Calculations on acetylacetonate loss Ir(acac)(CO)₂* → Ir(CO)₂* + acac* over Ir(111) carrying a preadsorbed B layer of 23.0 per nm² (1.61 nm² cell, acac: acetylacetonate) with rev-vdW-DF2 (remark: the layer has a lower arrangement that the search missed; the search may have missed a lower arrangement of the layer; DFT didn't follow the whole path) yield an Ir-O bond length in the transition state (breaking bond) of 2.79 Å, a ν_imag of the transition state (magnitude, slab frozen) of 205 cm-1, a q_Bader(ads) at the TS of -1.04 e and a zero-point energy correction to the forward activation energy of -0.06 eV.